Within HSE06 ΔSCF, an O atom (bonded to 2 Si at 1.62 to 1.64 Å with an angle of 131°; 3.9 Å from the defect's centre; 1.7 Å into the Si from the interface) at a regular Si-Si bond with added H (charge 0; spin moment 1 μB; 0.5 Å into the Si from the interface) in a stack of SiO2 on Si(001) (model 3) (remark: atoms' shifts narrowly missed their lab check; one small model of the interface; the mean of any spin-split line; the passivant doesn't stay bonded at the defect; the named bond stays whole, and another breaks) is found to have an O 1s chemical shift relative to the same atom in the absence of the defect of 0.02 eV. Within optB88-vdW on rev-vdW-DF2 geometries, an ordered monolayer of the thiol C4H10S (R-SH → RS* + ½ H2, R = butyl) on clean Ru(0001) (remark: this kind of calculation missed its lab check) is found to have an optimal packing density among 3.97, 4.54 and 5.29 (lowest energy per molecule) of 3.97 molecules/nm². Within r2SCAN on HSE06 geometries, the Ga_{Zn}–N_{O} pair in monoclinic InGaZnO₄ [No. 10] (Ga and Zn ordered in rows, charge +1, spin 1/2, on the O site with 2 Ga and 2 Zn at a mean 2.03 Å, about Cs symmetry, nucleus: O with 1 Ga at 1.91 Å and 3 In at 2.20 to 2.21 Å, 2.8 Å from the atom with the most spin) (remark: in a test radical the isotropic part was over 25% off the all-electron value) is found to have an isotropic hyperfine interaction with the oxygen-17 nucleus of -6.72 MHz and an axial component of the ¹⁷O hyperfine tensor, (A∥ − A_iso)/2 of -5.61 MHz. Al₀.₇₅Sc₀.₂₅N (wurtzite), Ga content 50% of cation sites (zero stress, single Ga₂₄Sc₁₂Al₁₂N₄₈ SQS, monodomain state) was studied in r²SCAN (remark: not checked against measurements), where its piezoelectric tensor component e33 equals 1.61 C m⁻², its piezoelectric tensor component e31 equals -0.55 C m⁻², its piezoelectric tensor component e15 equals -0.26 C m⁻² and its thin-film piezoelectric stress constant e31,f (clamped) equals -1.27 C m⁻². 6.25% Si-substituted polar orthorhombic HfO₂ (Pca21) with layer-by-layer dopant filling of adjacent cation planes normal to b (fully relaxed (zero stress), Hf₃₀Si₂O₆₄ supercell, single ferroelectric domain, Voigt axes 1 ∥ long lattice vector and 3 ∥ P counted from fluorite) was studied in HSE (remark: not checked against measurements; the polar phase is strongly distorted; uncertain, as one strain is very soft; linear only in small strains), where its piezoelectric charge coefficient (d33) equals -0.6 pm/V, its piezoelectric charge coefficient (d31) equals -14.7 pm/V, its piezoelectric charge coefficient (d32) equals -0.4 pm/V, its piezoelectric charge coefficient (d15) equals -15.0 pm/V and its piezoelectric charge coefficient (d24) equals 11.9 pm/V. Within ωB97M(2)//PBE0-D3(BJ), the gas-phase reaction cyclo[C(O)CH2CHCHCHCHCHCH] → cyclo[C(O)CH2CHCHCHCHCCH] + H (remark: not checked against measurements; a species has a lower, rearranged form) is found to have a Δ_rH(298 K) of 414.1 kJ/mol. Within LDA, anatase TiO₂:Y,Cl (1 Y replacing Ti, 1 Cl replacing O, 16-formula-unit cell) (lowest arrangement found, stress-free, space group Pm, the ideal anatase cell's axes a ≤ b, single domain at 0 K and fixed strain) (remark: the same calculation in r2SCAN+rVV10 missed its lab check; the cell is polar, so this may be a frozen ferroelectric's response; its symmetry isn't settled; one mode may be slightly unstable) is found to have a differential permittivity along b averaged over fields from −1 to +1 MV/cm of 65.8, a P(1 MV/cm) − P(0) along b of 5.73 μC/cm2 and an energy stored per unit volume in a 1 MV/cm field parallel to b of 2.44 J/cm³. Within r2SCAN+rVV10//rev-vdW-DF2, the reaction CH3NH2* → CH2NH2* + H* on Ru/Si-terminated CsCl-type RuSi(110) (remark: the same calculation in rev-vdW-DF2 missed its lab check) is found to have an intrinsic activation energy of the surface step, from the adsorbed reactant of 1.27 eV and an E_TS − E(gas-phase reactant) of -0.01 eV.